With a learned potential, we obtain for amorphous Sb17As6Te77 a density ρ of 5.982 g/cm3, a number density of 29.182 atoms/nm³ and a ⟨CN⟩ of 2.924.